{"compound": "magnesium mercury telluride (MgHg4Te5)", "space_group": "I-4m2", "system": "(100) face, 6.9 Å slab", "method": "DFT (PBE)", "ionization energy [eV]": 4.9}
{"compound": "K-Mg-Bi compound KMgBi", "system": "film with its surfaces parallel to the (100) planes, slab thickness of about 7 Å, indexed in the ordered cell, K atoms nearest the surface replaced with In", "method": "r2SCAN meta-GGA", "ionization energy [eV]": 4.6}
{"compound": "PdPtBr2Cl2", "system": "2D sheet", "method": "DFT (PBEsol)", "remark": "doubtful", "ionization energy [eV]": 6.1}
{"compound": "Cd3Hg2S3Se2", "space_group": "R3m", "system": "(11-20) face, 4.3 Å slab", "method": "r2SCAN meta-GGA", "ionization energy [eV]": 5.9}
{"compound": "Ga2PAs", "space_group": "P-4m2", "system": "(100) surface, 5.9 Å film", "method": "DFT (PBEsol)", "ionization energy [eV]": 5.1}
{"compound": "β-Ge3N4", "system": "(0001) face, 7.8 Å slab", "method": "PBE+D3(BJ)", "ionization energy [eV]": 5.9}
{"compound": "cesium cadmium arsenide (CsCd4As3)", "space_group": "R-3m", "system": "(11-20) face, 6.7 Å slab", "method": "r2SCAN meta-GGA", "ionization energy [eV]": 4.1}
{"compound": "Pb3Se2Te", "space_group": "P21/m", "system": "(010) face, 6.6 Å slab", "method": "r2SCAN meta-GGA", "ionization energy [eV]": 4.6}